Within r2SCAN, a Zn atom (neighbours O at 1.89, 1.96, 1.96 and 1.99 Å; nearest metal Ga at 2.83 Å) in amorphous Ga-Zn oxide (Ga:Zn = 2:1) (defect-free, quenched sample 6) (remark: not checked against measurements; a learned potential made the glass) is found to have an initial-state zinc 1s core-electron binding energy minus its mean value in the film without defects of -0.14 eV.
A Zn atom (bonded to 4 O; 3.65 Å from the defect) at interstitial H (charge -1; as H on metal; nearest metals Zn at 1.7 Å, Zn at 1.8 Å, Zn at 1.9 Å, Zn at 2.4 Å and Ga at 3.1 Å) in amorphous In-Ga-Zn oxide (In:Ga:Zn = 1:3:6) was studied in r2SCAN (remark: not checked against measurements; a learned potential made the glass; usually not the lowest form at this charge; includes a lasting rearrangement of the glass; without the cell's charged background, about 0.2 eV higher per unit of positive charge; with the core hole its sign may differ), where its initial-state zinc 1s core-electron binding energy minus its mean value in the film without defects equals 0.14 eV and its initial-state Zn 1s core-level binding energy shift relative to the same atom in the defect-free structure equals 0.00 eV.
Within r2SCAN, a Zn atom (bonded to 4 O; 2.54 Å from the defect) at interstitial H (charge +1; as a hydroxyl; nearest metals Ga at 2.4 Å, Zn at 2.5 Å, Ga at 2.7 Å, Zn at 2.8 Å and In at 2.9 Å) in amorphous In-Ga-Zn-O (In:Ga:Zn = 1:1:2) (remark: not checked against measurements; a learned potential made the glass; without the cell's charged background, about 0.2 eV higher per unit of positive charge; with the core hole its sign may differ) is found to have an initial-state zinc 1s core-electron binding energy minus its mean value in the film without defects of 0.35 eV and an initial-state Zn 1s core-level binding energy shift relative to the same atom in the defect-free structure of 0.58 eV.
A Zn atom (bonded to 4 O; 2.60 Å from the defect) at an O vacancy (charge 0; the missing O was bonded to 1 Ga and 3 Zn; nearest metals Zn at 1.2 Å, Ga at 1.9 Å, Zn at 2.3 Å, Zn at 2.6 Å and Zn at 3.6 Å) in amorphous In-Ga-Zn oxide (In:Ga:Zn = 2:1:2) was studied in r2SCAN (remark: not checked against measurements; a learned potential made the glass; with the core hole its sign may differ), where its initial-state zinc 1s core-electron binding energy minus its mean value in the film without defects equals 0.66 eV and its initial-state Zn 1s core-level binding energy shift relative to the same atom in the defect-free structure equals 0.48 eV.
A Zn atom (with a share of the trapped electrons; neighbours O at 1.92, 1.99 and 2.26 Å; nearest metal Zn at 2.49 Å; 3.47 Å from the defect) at interstitial H (charge -1; as a hydroxyl; nearest metals Zn at 2.4 Å, Zn at 2.4 Å, Zn at 2.5 Å, Ga at 2.6 Å and Zn at 2.8 Å) in amorphous GaZnO_x (Ga/Zn = 1/5) was studied in r2SCAN (remark: not checked against measurements; a learned potential made the glass; metals trap two of the electrons, and in HSE06 such forms are almost never as stable as charge +1; without the cell's charged background, about 0.2 eV higher per unit of positive charge; with the core hole its sign may differ), where its initial-state zinc 1s core-electron binding energy minus its mean value in the film without defects equals 0.80 eV and its initial-state Zn 1s core-level binding energy shift relative to the same atom in the defect-free structure equals 0.76 eV.
A Zn atom (bonded to 4 O; 3.96 Å from the defect) at an O vacancy holding one H (charge +1; as H on metal; the missing O was bonded to 1 Ga and 3 Zn; nearest metals Zn at 2.0 Å, Zn at 2.0 Å, Ga at 2.1 Å, Zn at 2.1 Å and Ga at 3.2 Å) in amorphous Ga-Zn oxide (Ga:Zn = 1:1) was studied in r2SCAN (remark: not checked against measurements; a learned potential made the glass; without the cell's charged background, about 0.2 eV higher per unit of positive charge; with the core hole its sign may differ), where its initial-state zinc 1s core-electron binding energy minus its mean value in the film without defects equals -0.33 eV and its initial-state Zn 1s core-level binding energy shift relative to the same atom in the defect-free structure equals 0.01 eV.
Within r2SCAN, a Zn atom (bonded to 3 O and 1 H; to 4 O without the defect; 1.67 Å from the defect) at interstitial H (charge -1; as H on metal; nearest metals Zn at 1.6 Å, Zn at 1.7 Å, Zn at 2.9 Å, Zn at 3.2 Å and Zn at 3.2 Å) in amorphous InZnO_x (In/Zn = 1/5) (remark: not checked against measurements; a learned potential made the glass; usually not the lowest form at this charge; includes a lasting rearrangement of the glass; without the cell's charged background, about 0.2 eV higher per unit of positive charge; with the core hole its sign may differ) is found to have an initial-state zinc 1s core-electron binding energy minus its mean value in the film without defects of 0.54 eV and an initial-state Zn 1s core-level binding energy shift relative to the same atom in the defect-free structure of 0.23 eV.
A Zn atom (bonded to 3 O; to 4 O without the defect; 2.15 Å from the defect) at an O vacancy with one H 3.6 Å away (charge -1; as H on metal; the missing O was bonded to 2 In and 1 Ga; the metals nearest to the vacant site are Zn at 1.5 Å, In at 1.9 Å, Zn at 2.1 Å, Zn at 2.6 Å and Ga at 3.0 Å) in a-InGaZnO₄ obtained at a quenching rate of 270 K ps⁻¹ was studied in r2SCAN (remark: not checked against measurements; a learned potential made the glass; metals trap two of the electrons, and in HSE06 such forms are almost never as stable as charge +1; includes a lasting rearrangement of the glass; without the cell's charged background, about 0.2 eV higher per unit of positive charge; with the core hole its sign may differ), where its initial-state zinc 1s core-electron binding energy minus its mean value in the film without defects equals 1.07 eV and its initial-state Zn 1s core-level binding energy shift relative to the same atom in the defect-free structure equals 0.44 eV.
Within r2SCAN, a Zn atom (bonded to 3 O and 1 H; to 4 O without the defect; 1.81 Å from the defect) (the higher in shift of 2 such) at an O vacancy holding one H (charge +1; as H on metal; the missing O was bonded to 1 In and 3 Zn; nearest metals Zn at 1.8 Å, Zn at 1.8 Å, Zn at 2.0 Å, In at 2.4 Å and Ga at 3.6 Å) in amorphous In-Ga-Zn-O (In:Ga:Zn = 1:1:4) (remark: not checked against measurements; a learned potential made the glass; without the cell's charged background, about 0.2 eV higher per unit of positive charge; with the core hole its sign may differ) is found to have an initial-state zinc 1s core-electron binding energy minus its mean value in the film without defects of 1.04 eV and an initial-state Zn 1s core-level binding energy shift relative to the same atom in the defect-free structure of 0.86 eV.
A Zn atom (bonded to 4 O; 3.71 Å from the defect) at an O vacancy (charge +2; the missing O was bonded to 1 In and 3 Zn; nearest metals Zn at 2.2 Å, Zn at 2.2 Å, In at 2.6 Å, Zn at 2.6 Å and Zn at 3.5 Å) in amorphous InZnO_x (In/Zn = 1/3) was studied in r2SCAN (remark: not checked against measurements; a learned potential made the glass; without the cell's charged background, about 0.2 eV higher per unit of positive charge; with the core hole its sign may differ), where its initial-state zinc 1s core-electron binding energy minus its mean value in the film without defects equals 0.19 eV and its initial-state Zn 1s core-level binding energy shift relative to the same atom in the defect-free structure equals -0.23 eV.
Within r2SCAN, a Zn atom (bonded to 4 O; 2.62 Å from the defect) at interstitial H (charge +1; as a hydroxyl; nearest metals In at 2.6 Å, Zn at 2.6 Å, In at 2.7 Å, In at 2.7 Å and In at 3.0 Å) in amorphous InZnO_x (In/Zn = 2/1) (remark: not checked against measurements; a learned potential made the glass; includes a lasting rearrangement of the glass; without the cell's charged background, about 0.2 eV higher per unit of positive charge; with the core hole its sign may differ) is found to have an initial-state zinc 1s core-electron binding energy minus its mean value in the film without defects of 0.63 eV and an initial-state Zn 1s core-level binding energy shift relative to the same atom in the defect-free structure of 0.12 eV.
Within r2SCAN, a Zn atom (bonded to 5 O; 3.01 Å from the defect) at an O vacancy holding one H (charge -1; as H on metal; the missing O was bonded to 3 In and 2 Zn; nearest metals In at 1.8 Å, Zn at 2.1 Å, In at 2.3 Å, In at 2.8 Å and Zn at 2.9 Å) in amorphous InZnO_x (In/Zn = 1/2) (remark: not checked against measurements; a learned potential made the glass; it may ionize in a larger cell; metals trap two of the electrons, and in HSE06 such forms are almost never as stable as charge +1; without the cell's charged background, about 0.2 eV higher per unit of positive charge; with the core hole its sign may differ) is found to have an initial-state zinc 1s core-electron binding energy minus its mean value in the film without defects of -0.27 eV and an initial-state Zn 1s core-level binding energy shift relative to the same atom in the defect-free structure of 0.23 eV.
Within r2SCAN, a Zn atom (bonded to 4 O; 3.97 Å from the defect) at an O vacancy holding one H (charge +1; as H on metal; the missing O was bonded to 2 Ga and 1 Zn; nearest metals Zn at 1.6 Å, Ga at 1.7 Å, Ga at 3.1 Å, Ga at 3.1 Å and Ga at 3.3 Å) in amorphous In-Ga-Zn oxide (In:Ga:Zn = 1:4:1) (remark: not checked against measurements; a learned potential made the glass; without the cell's charged background, about 0.2 eV higher per unit of positive charge; with the core hole its sign may differ) is found to have an initial-state zinc 1s core-electron binding energy minus its mean value in the film without defects of -0.31 eV and an initial-state Zn 1s core-level binding energy shift relative to the same atom in the defect-free structure of -0.45 eV.
A Zn atom (bonded to 3 O and 1 H; to 4 O without the defect; 1.79 Å from the defect) at an O vacancy holding one H (charge -1; as H on metal; the missing O was bonded to 1 In and 2 Zn; nearest metals Zn at 1.2 Å, In at 1.8 Å, Zn at 2.0 Å, Zn at 3.2 Å and Zn at 3.3 Å) in amorphous In-Ga-Zn-O (In:Ga:Zn = 2:1:3) was studied in r2SCAN (remark: not checked against measurements; a learned potential made the glass; it may ionize in a larger cell; metals trap two of the electrons, and in HSE06 such forms are almost never as stable as charge +1; without the cell's charged background, about 0.2 eV higher per unit of positive charge; with the core hole its sign may differ), where its initial-state zinc 1s core-electron binding energy minus its mean value in the film without defects equals 0.93 eV and its initial-state Zn 1s core-level binding energy shift relative to the same atom in the defect-free structure equals 0.82 eV.
Within r2SCAN, a Zn atom (bonded to 4 O; 3.66 Å from the defect) at interstitial H (charge -1; as H on metal; nearest metals Zn at 1.6 Å, In at 2.3 Å, In at 2.6 Å, Zn at 3.7 Å and Ga at 3.7 Å) in amorphous In-Ga-Zn-O (In:Ga:Zn = 3:1:1) (remark: not checked against measurements; a learned potential made the glass; usually not the lowest form at this charge; includes a lasting rearrangement of the glass; without the cell's charged background, about 0.2 eV higher per unit of positive charge; with the core hole its sign may differ) is found to have an initial-state zinc 1s core-electron binding energy minus its mean value in the film without defects of 0.04 eV and an initial-state Zn 1s core-level binding energy shift relative to the same atom in the defect-free structure of 0.05 eV.
A Zn atom (bonded to 4 O; 3.94 Å from the defect) at interstitial H (charge -1; as H on metal; nearest metals Zn at 1.7 Å, Zn at 1.8 Å, Zn at 1.9 Å, Zn at 2.6 Å and Zn at 3.3 Å) in amorphous Ga-Zn oxide (Ga:Zn = 1:2) was studied in r2SCAN (remark: not checked against measurements; a learned potential made the glass; usually not the lowest form at this charge; without the cell's charged background, about 0.2 eV higher per unit of positive charge; with the core hole its sign may differ), where its initial-state zinc 1s core-electron binding energy minus its mean value in the film without defects equals -0.09 eV and its initial-state Zn 1s core-level binding energy shift relative to the same atom in the defect-free structure equals 0.02 eV.